Simulation summary

* magnesium silver germanide (MgAgGe) (space group P4/nmm): DFT-r2SCAN electron-phonon resistivity at 300 K 13.4 μΩ-cm
* Ti4MgC2S (space group P-6m2): DFT-r2SCAN electron-phonon resistivity at 300 K 20.6 μΩ-cm
* thorium telluride (ThTe) (space group P-6m2): DFT-PBEsol electron-phonon resistivity at 300 K 39.2 μΩ-cm
* Sc2NCl2 (space group P-3m1): DFT-r2SCAN electron-phonon resistivity at 300 K 40.2 μΩ-cm
* SrGeH (space group Cmcm): DFT-r2SCAN electron-phonon resistivity at 300 K 45.5 μΩ-cm
* intermetallic MgAg2In (space group Fm-3m): DFT-r2SCAN electron-phonon resistivity at 300 K 6.1 μΩ-cm
* LiPdH (space group P4/mmm): DFT-r2SCAN electron-phonon resistivity at 300 K 10.7 μΩ-cm
* B2 MgAg (space group Pm-3m): DFT-r2SCAN electron-phonon resistivity at 300 K 3.7 μΩ-cm [measured: resistivity = 4.873 μΩ cm]
* IrGe (space group Pnma): DFT-PBEsol electron-phonon resistivity at 300 K 37.5 μΩ-cm
* Zr6OsSb2 (space group P-62m): DFT-r2SCAN electron-phonon resistivity at 300 K 151.3 μΩ-cm
* RuSrBH (space group P4/nmm): DFT-PBEsol electron-phonon resistivity at 300 K 87.3 μΩ-cm
* intermetallic Rb4Au7Sn2 (space group R-3m): DFT-r2SCAN electron-phonon resistivity at 300 K 87.9 μΩ-cm
* CeSbN (space group P4/nmm): DFT-r2SCAN electron-phonon resistivity at 300 K 19.6 μΩ-cm
* LiGa2Al2 (space group I4/mmm): DFT-PBEsol electron-phonon resistivity at 300 K 11.4 μΩ-cm
* hexagonal WC (space group P-6m2): DFT-PBEsol electron-phonon resistivity at 300 K 11.0 μΩ-cm [measured: resistivity = 19.2 μΩ cm (printed as conductivity)]
* LiIr (space group P-6m2): DFT-PBEsol electron-phonon resistivity at 300 K 9.6 μΩ-cm